r²SCAN+U predicts that the (11-3) surface of Ca2VWO6 (P21/c) has a surface energy per unit area of 1.4 J/m^2. r²SCAN+rVV10 predicts that the (100) facet of Zn4Sb2Te3 (P-4m2) has a surface energy per unit area of 0.4 J/m^2. DFT (r2SCAN) predicts that the (311) facet of Ga3Ta2Zr3C (Cmcm) has a surface energy per unit area of 2.0 J/m^2. DFT (r2SCAN) gives the (31-1) facet of Th3La2O (C2/m) a surface energy per unit area of 1.0 J/m^2. DFT (r2SCAN) gives the (010) surface of SnSi2O5 (P21/c) a surface energy per unit area of 0.3 J/m^2. DFT (r2SCAN) gives the (201) facet of NbHf3C4 (Cmmm) a surface energy per unit area of 1.7 J/m^2. DFT (r2SCAN) gives the (001) surface of TiW2Sn (P4/nmm) a surface energy per unit area of 0.3 J/m^2. r²SCAN+rVV10 gives the (111) surface of RbZnH2 (P4/mbm) a surface energy per unit area of 0.0 J/m^2. DFT (r2SCAN) predicts that the (10-16) facet of AlNi2Si (P6_3/mmc) (non-spin-polarized) has a surface energy per unit area of 2.0 J/m^2. DFT (r2SCAN) gives the (10-14) facet of MgLi4O3 (R-3m) a surface energy per unit area of 0.8 J/m^2. DFT (r2SCAN) gives the (111) surface of Ta2Co2GeSi (I-42d) (no spin) (remark: may be polar) a surface energy per unit area of 2.9 J/m^2. DFT (r2SCAN) predicts that the (121) facet of AlMnTi (Imma) has a surface energy per unit area of 1.8 J/m^2. DFT (r2SCAN) gives the (01-12) surface of ScTi2VO6 (R3) (remark: may be polar) a surface energy per unit area of 1.4 J/m^2. DFT (r2SCAN) predicts that the (001) facet of Ga2Os (Fddd) has a surface energy per unit area of 2.0 J/m^2. DFT (r2SCAN) gives the (100) facet of PbGe7O16 (P2) a surface energy per unit area of 1.0 J/m^2. DFT (r2SCAN) predicts that the (021) surface of Ca3Pd15Ag2 (Cmmm) has a surface energy per unit area of 1.2 J/m^2. DFT (r2SCAN) predicts that the (010) facet of WCo2N3 (Cmc2_1) has a surface energy per unit area of 1.2 J/m^2. DFT (r2SCAN) gives the (01-12) facet of TaTi2C3 (P-3m1) a surface energy per unit area of 1.7 J/m^2. DFT (r2SCAN) gives the (201) facet of BeBaGeO4 (Pna2_1) a surface energy per unit area of 0.9 J/m^2. DFT (r2SCAN) gives the (001) facet of SnPt5Si (P4/mmm) a surface energy per unit area of 1.7 J/m^2. DFT (r2SCAN) predicts that the (012) facet of AuCa2As (P2_1/m) has a surface energy per unit area of 0.7 J/m^2. DFT (r2SCAN) gives the (312) facet of GaHf4Ge (I422) a surface energy per unit area of 2.1 J/m^2. DFT (r2SCAN) gives the (11-20) facet of TaBiBa2O6 (R-3) (remark: may be polar) a surface energy per unit area of 1.2 J/m^2. DFT (r2SCAN) gives the (110) facet of FeCo2Si (Cmcm) a surface energy per unit area of 2.2 J/m^2. DFT (r2SCAN) predicts that the (01-12) facet of TaGaPb2O6 (R3) has a surface energy per unit area of 0.9 J/m^2. DFT (r2SCAN) predicts that the (110) facet of Be2LiBO4 (Pmn2_1) has a surface energy per unit area of 1.2 J/m^2. DFT (r2SCAN) predicts that the (11-2) facet of RuAlLa2O6 (P2_1/c) (remark: perhaps lowered by a distortion) has a surface energy per unit area of 1.4 J/m^2. DFT (r2SCAN) predicts that the (013) surface of Fe3GaB4 (Pmmm) has a surface energy per unit area of 1.4 J/m^2. DFT (r2SCAN) predicts that the (110) facet of Ti3La2O9 (I23) has a surface energy per unit area of 1.2 J/m^2. DFT (r2SCAN) gives the (100) facet of Al10Pd39IrLa6Ca4 (Pmm2) a surface energy per unit area of 1.3 J/m^2. DFT (r2SCAN) gives the (001) surface of TiW7 (P4/mmm) a surface energy per unit area of 4.0 J/m^2. DFT (r2SCAN) predicts that the (201) facet of VCr2BO6 (P2_1/c) has a surface energy per unit area of 1.8 J/m^2.